DFT results

Q: What does r2SCAN give for a Zn atom (bonded to 4 O; 3.74 Å from the defect) at an O vacancy (charge +2; the missing O was bonded to 1 In and 2 Zn; nearest metals Zn at 1.9 Å, Zn at 2.3 Å, In at 2.4 Å, Zn at 3.3 Å and In at 3.3 Å) in InGaZnO₄ quenched into the amorphous state at 270 K ps⁻¹ (remark: not checked against measurements; a learned potential made the glass; without the cell's charged background, about 0.2 eV higher per unit of positive charge; with the core hole its sign may differ)?
A: The initial-state Zn 1s binding-energy shift (relative to its element's mean in the defect-free film) is -0.10 eV and the initial-state Zn 1s binding-energy shift (relative to the same atom without the defect) is 0.06 eV.